crystal, system, theory, remark, result
CH₂C(OH)CHCO* → CH₂C(O)CHCO* + H* on Pt(111), -, RPBE//rev-vdW-DF2, -, transition-state energy relative to the adsorbed reactant 0.63 eV; transition-state energy relative to the gas-phase reactant -0.79 eV
the reaction MoOCl4* → MoOCl3* + Cl* on Mo(110) precovered with 14.3 Al per nm², 1.12 nm² cell, optB88-vdW//rev-vdW-DF2, the same calculation in rev-vdW-DF2 missed its lab check on clean surfaces' barriers; it may split as it lands, transition-state energy relative to the adsorbed reactant 0.21 eV
reaction Ru(Me-amd)2(CO)2* → Ru(Me-amd)2(CO)* + CO* on Al/Ru-terminated RuAl(110), "Me-amd: N,N'-dimethylacetamidinate", rev-vdW-DF2, "this method missed its lab check; the barrier may be too low, as DFT didn't follow the whole path", transition-state energy relative to the adsorbed reactant 0.16 eV; transition-state energy relative to the gas-phase reactant -4.14 eV
the reaction CoCp(CO)2* → Co(CO)2* + (Cp)* on Si-terminated CoSi2(111) precovered with 16.1 Si per nm², 1.49 nm² cell, rev-vdW-DF2, this method missed its lab check on clean surfaces' barriers; DFT didn't follow the whole path, transition-state energy relative to the adsorbed reactant 0.36 eV; transition-state energy relative to the gas-phase reactant -0.50 eV
RuOF₄* dissociation to RuOF₃* + F* on F/Ru(0001) with an initial coverage of 11.8 F atoms/nm², 1.02 nm² surface supercell, optB88-vdW//rev-vdW-DF2, the same calculation in rev-vdW-DF2 missed its lab check on clean surfaces' barriers, transition-state energy relative to the adsorbed reactant 1.13 eV; transition-state energy relative to the gas-phase reactant 0.76 eV
the reaction SiClF* → SiF* + Cl* on Si-terminated HfSi(210) (axes b < c < a), -, r2SCAN+rVV10//rev-vdW-DF2, the same calculation in rev-vdW-DF2 missed its lab check, transition-state energy relative to the adsorbed reactant 0.21 eV
the reaction SiH3CH3* → SiH2CH3* + H* on Si-terminated Mo3Si(110) precovered with 17.7 F per nm², 1.35 nm² cell, optB88-vdW//rev-vdW-DF2, "the same calculation in rev-vdW-DF2 missed its lab check on clean surfaces' barriers; the surface itself rearranges; the layer rearranges into a higher form than its reference, and a lower one may exist", transition-state energy relative to the adsorbed reactant 2.63 eV; transition-state energy relative to the gas-phase reactant 2.26 eV
the reaction MoO2Cl2* → MoO2Cl* + Cl* on Si-terminated tetragonal MoSi2(112) precovered with 6.5 CH3 per nm², 1.24 nm² cell, optB88-vdW//rev-vdW-DF2, "the same calculation in rev-vdW-DF2 missed its lab check on clean surfaces' barriers; the surface itself rearranges; the layer rearranges into a higher form than its reference, and a lower one may exist; it may split as it lands; the layer has a lower arrangement that the search missed; may include a further rebuilding of the surface", transition-state energy relative to the adsorbed reactant 0.15 eV